[ωB97M-V//ωB97X-D3(BJ)] loss of NH2 from Ru(NH2)3 to give Ru(NH2)2 in the gas phase (remark: not checked against measurements; a ground state's spin is unsure): bond dissociation energy at 0 K = 3.27 eV
[ωB97M-V//ωB97X-D3(BJ)] loss of SiH3 from (CH2SiH3)2 to give SiH3CH2CH2 in the gas phase, parent molecule: 1,4-disilabutane (remark: not checked against measurements): bond dissociation energy at 0 K = 3.54 eV
[r2SCAN-D4//ωB97X-D3(BJ)] gas-phase dissociation BMe2(O2CH) → BMe(O2CH) + CH3 (remark: not checked against measurements): bond dissociation energy at 0 K = 3.16 eV
[CCSD(T)//ωB97X-D3(BJ)] removal of one oxygen atom from an isolated ReO2(OH) molecule to leave ReO(OH) (remark: not checked against measurements; some of this molecule's thresholds have a large triples correction): bond dissociation energy at 0 K = 6.99 eV
[B2GP-PLYP-D3(BJ)//ωB97X-D3(BJ)] removal of one bromine atom from an isolated SbF2Br molecule to leave SbF2 (remark: not checked against measurements): bond dissociation energy at 0 K = 3.01 eV
[r2SCAN-D4//ωB97X-D3(BJ)] the gas-phase dissociation Hf(OMe)4(NHMe2) → Hf(OMe)4 + HNMe2 (remark: not checked against measurements): bond dissociation energy at 0 K = 0.76 eV
[ωB97M-V//ωB97X-D3(BJ)] gas-phase dissociation SnMeBr → SnBr + CH3 (remark: not checked against measurements): bond dissociation energy at 0 K = 2.34 eV
[ωB97M-V//ωB97X-D3(BJ)] gas-phase dissociation SnCl4(thf) → SnCl4 + THF, thf: tetrahydrofuran (remark: not checked against measurements): bond dissociation energy at 0 K = 0.58 eV
[CCSD(T)//ωB97X-D3(BJ)] the gas-phase dissociation Sn(NH2) → Sn + NH2 (remark: not checked against measurements; an atom's spin-orbit lowering may be too small): bond dissociation energy at 0 K = 3.01 eV
[r2SCAN-D4//ωB97X-D3(BJ)] gas-phase dissociation C2HF3 → CF2=CH + F, parent molecule: trifluoroethylene (remark: not checked against measurements): bond dissociation energy at 0 K = 4.99 eV
[PBE0-D3(BJ)//ωB97X-D3(BJ)] bond breaking in a free SeO molecule to give neutral Se and O atoms (remark: not checked against measurements): bond dissociation energy at 0 K = 4.39 eV
[B2GP-PLYP-D3(BJ)//ωB97X-D3(BJ)] loss of OH from GeO(OH) to give GeO in the gas phase (remark: not checked against measurements): bond dissociation energy at 0 K = 1.37 eV
[ωB97M-V//ωB97X-D3(BJ)] removal of one chlorine atom from an isolated C2HCl3 molecule to leave CCl2CH, parent molecule: trichloroethylene (remark: not checked against measurements): bond dissociation energy at 0 K = 4.07 eV
[PBE0-D3(BJ)//ωB97X-D3(BJ)] the gas-phase dissociation RhCp(C2Me2)(CO) → RhCp(CO) + MeC≡CMe, C2Me2: 2-butyne (remark: not checked against measurements; a ground state's spin is unsure): bond dissociation energy at 0 K = 1.94 eV
[CCSD(T)//ωB97X-D3(BJ)] removal of one bromine atom from an isolated AlClBr molecule to leave AlCl (remark: not checked against measurements): bond dissociation energy at 0 K = 2.27 eV
[PBE0-D3(BJ)//ωB97X-D3(BJ)] gas-phase dissociation MoCpMe → MoMe + Cp (remark: not checked against measurements): bond dissociation energy at 0 K = 3.14 eV
[PBE0-D3(BJ)//ωB97X-D3(BJ)] gas-phase dissociation SiMe2(NEt2) → SiMe(NEt2) + CH3 (remark: not checked against measurements): bond dissociation energy at 0 K = 2.17 eV
[r2SCAN-D4//ωB97X-D3(BJ)] loss of AsH3 from ZnCl2(AsH3) to give ZnCl2 in the gas phase (remark: not checked against measurements): bond dissociation energy at 0 K = 0.33 eV
[CCSD(T)//ωB97X-D3(BJ)] removal of one hydrogen atom from an isolated RuHCl molecule to leave RuCl (remark: not checked against measurements; a ground state's spin is unsure): bond dissociation energy at 0 K = 2.52 eV
[PBE0-D3(BJ)//ωB97X-D3(BJ)] loss of OH from GeH2(OH)2 to give GeH2(OH) in the gas phase (remark: not checked against measurements): bond dissociation energy at 0 K = 4.29 eV
[PBE0-D3(BJ)//ωB97X-D3(BJ)] loss of NCO from As(NCO)3 to give As(NCO)2 in the gas phase (remark: not checked against measurements): bond dissociation energy at 0 K = 3.24 eV
[PBE0-D3(BJ)//ωB97X-D3(BJ)] loss of NH2 from GeH2(NH2)2 to give GeH2(NH2) in the gas phase (remark: not checked against measurements): bond dissociation energy at 0 K = 3.45 eV
[B2GP-PLYP-D3(BJ)//ωB97X-D3(BJ)] loss of C6H6 from Mo(C6H6)(CO)3 to give Mo(CO)3 in the gas phase (remark: not checked against measurements): bond dissociation energy at 0 K = 2.86 eV
[ωB97M-V//ωB97X-D3(BJ)] the gas-phase dissociation Si(SiH3)F2 → SiF2 + SiH3 (remark: not checked against measurements): bond dissociation energy at 0 K = 1.05 eV